With optB88-vdW//rev-vdW-DF2, we obtain for the reaction CHCHCHCHCH* + O* → CHCHCHCHC* + OH* on Rh(111) (remark: the same calculation in rev-vdW-DF2 missed its lab check) an energy barrier measured from the isolated adsorbed reactants of 1.34 eV.
With HSE06, we obtain for P on Cd's site in wurtzite CdSe (space group P63mc) (remark: a further charge may be stable) a highest stable defect charge state of 3 e and a lower end of the stable charge-state range of 0.00 e.